First-principles data

InGaAs2, recoiling Ga atom, CuAu-ordered zinc blende structure, bonded to 4 As, 144-atom cell at 0 K, kicked along [-0.75 1 0.93], 65° from pointing at a bonded neighbour, on a line that passes 2.0 Å from the In atom 3.6 Å ahead, one trajectory after a recoil of 8.29 eV; RPBE on r2SCAN geometries (remark: not checked against measurements); excess potential energy ΔE_pot over the pristine lattice at the trajectory's highest-energy snapshot: 6.00 eV
BN, recoil event initiated on the boron sublattice, hexagonal BN structure, atom with 3 N neighbours, 192 atoms at 0 K, lattice from r2SCAN+rVV10, recoil direction [-0.54 -0.46 1 0.4] (43° from a bond), passing 0.8 Å from the B atom 5.0 Å along the path, one run with a 32.6 eV recoil; r2SCAN molecular dynamics; potential energy relative to the perfect crystal at 258.31 fs: 19.27 eV; potential energy relative to the perfect crystal at 384.69 fs: 16.96 eV
Si2N2O, recoil event initiated on the nitrogen sublattice, sinoite, lattice axes ordered c < b < a, site with 3 bonds to Si, 200-atom cell, 0 K, primary knock-on directed roughly 3° off [-100], 76° from the nearest bond direction, line passing 0.2 Å from the N atom 3.9 Å ahead, single MD trajectory, recoil energy 18.8 eV; r2SCAN molecular dynamics; potential energy relative to the perfect crystal at 2.8 fs: 1.43 eV; potential energy relative to the perfect crystal at 3.5 fs: 2.06 eV; potential energy relative to the perfect crystal at 5.65 fs: 4.26 eV; potential energy relative to the perfect crystal at 7.92 fs: 6.94 eV; potential energy relative to the perfect crystal at 12.22 fs: 11.33 eV; potential energy relative to the perfect crystal at 17.85 fs: 12.57 eV
MoS2, recoil event initiated on the sulfur sublattice, 2H stacking, CN = 3 (Mo), 150-atom cell, 0 K, cell parameters from r2SCAN+rVV10, launched in the [-1 0.04 0.96 0.42] direction, 4° off the nearest bond, miss distance 0.2 Å from the Mo atom 2.4 Å in front, one MD trajectory, 24.8 eV PKA; r2SCAN molecular dynamics; potential energy relative to the perfect crystal at 39.93 fs: 9.30 eV; potential energy relative to the perfect crystal at 58.81 fs: 15.54 eV; potential energy relative to the perfect crystal at 87.36 fs: 17.63 eV; potential energy relative to the perfect crystal at 132.12 fs: 17.58 eV; potential energy relative to the perfect crystal at 196.41 fs: 16.34 eV; potential energy relative to the perfect crystal at 298.23 fs: 11.79 eV
WS2, recoil event initiated on the sulfur sublattice, 2H polytype, bonded to 3 W, 150-atom supercell at 0 K, r2SCAN+rVV10 lattice, recoil along [0.7 0.3 -1 0.48], 31° off a bond direction, passing 0.8 Å from the S atom 4.4 Å ahead, single trajectory at 56.3 eV recoil; r2SCAN (remark: not checked against measurements); excess potential energy ΔE_pot over the pristine lattice at the trajectory's highest-energy snapshot: 40.74 eV
AlSb (F-43m), recoil event initiated on the antimony sublattice, individual trajectory, 144-atom cell, T = 0 K, struck atom bound to 4 Al atoms and given 10.9 eV of kinetic energy, directed about 3° from [-1-1-1] and 3° from the direction of a bonding partner, Al atom 2.7 Å forward along the recoil axis at a lateral offset of 0.1 Å; HSE06 on r2SCAN geometries (remark: not checked against measurements); excess potential energy ΔE_pot over the pristine lattice at the trajectory's highest-energy snapshot: 9.55 eV
AlAs (F-43m), recoil event initiated on the arsenic sublattice, individual trajectory, 144-atom cell, T = 0 K, struck atom bound to 4 Al atoms and given 11.9 eV of kinetic energy, directed about 3° from [-1-1-1] and 3° from the direction of a bonding partner, Al atom 2.5 Å forward along the recoil axis at a lateral offset of 0.1 Å; RPBE on r2SCAN geometries (remark: not checked against measurements); excess potential energy ΔE_pot over the pristine lattice at the trajectory's highest-energy snapshot: 8.24 eV